First-principles data

Cu(111) with an adatom, reaction CuCl2* + N2H4(g) → CuCl2(N2H4)* at the added Cu atom (originally bonded to 3 Cu), 1.37 nm² cell by rev-vdW-DF2//r²SCAN+rVV10 (remark: not checked against measurements) → ligand uptake energy (negative = exothermic) -1.09 eV
reaction Ir(cod)(Cp)* + O* → Ir(cod)* + cyclo[CH(O)CHCHCHCH]* on Ir(111), cod: 1,5-cyclooctadiene by harmonic transition-state theory on r²SCAN+rVV10//rev-vdW-DF2 (remark: the same calculation in rev-vdW-DF2 missed its lab check on barriers; the path may rise further; only an estimate, as no saddle converged) → log10 of the forward rate constant in site⁻¹ s⁻¹ at 200 °C and unit coverages 2.4, log10 of the forward rate constant in site⁻¹ s⁻¹ at 300 °C and unit coverages 4.3, log10 of the forward rate constant in site⁻¹ s⁻¹ at 400 °C and unit coverages 5.7, log₁₀(k_−1/s⁻¹), reverse step, per site with θ = 1 for each reacting adsorbate, T = 300 °C -17.8